Interstitial H in cubic RhSbTe (space group No. 198) was studied in the study of a defect in DD-RSH-CAM (with r2SCAN+rVV10's lattice and size correction), where its DD-RSH-CAM defect formation energy of the +1 hydrogen interstitial at the valence band edge (relative to gaseous H2) equals 1.01 eV.

Interstitial H in InSbS3 (space group Pnma) was studied in the study of a defect in DD-RSH-CAM (with r2SCAN+rVV10's lattice and size correction), where its DD-RSH-CAM defect formation energy of the +1 hydrogen interstitial at the valence band edge (relative to gaseous H2) equals -0.51 eV.

Interstitial H in rhombohedral Te4O9 (space group No. 148) was studied in the study of a defect in DD-RSH-CAM (with r2SCAN+rVV10's lattice and size correction), where its DD-RSH-CAM defect formation energy of the +1 hydrogen interstitial at the valence band edge (relative to gaseous H2) equals -2.59 eV.

Interstitial H in monoclinic N2S3O5 (space group No. 14) was studied in the study of a defect in DD-RSH-CAM (in r2SCAN+rVV10's lattice), where its DD-RSH-CAM defect formation energy of the +1 hydrogen interstitial at the valence band edge (relative to gaseous H2) equals -3.31 eV.

Interstitial H in In3GaO6 (space group Ia-3) was studied in the study of a defect in DD-RSH-CAM (in r2SCAN's lattice), where its DD-RSH-CAM defect formation energy of the +1 hydrogen interstitial at the valence band edge (relative to gaseous H2) equals -2.88 eV.

Within the study of a defect in DD-RSH-CAM (with r2SCAN's lattice and size correction), interstitial H in rhombohedral MgIn2N2 (space group No. 166) is found to have a DD-RSH-CAM defect formation energy of the +1 hydrogen interstitial at the valence band edge (relative to gaseous H2) of -0.45 eV.